compound; space group; theory; density of states within about 0.2 eV of the Fermi level [states/eV per atom]
TiRu5; P-62m; rev-vdW-DF2; 1.232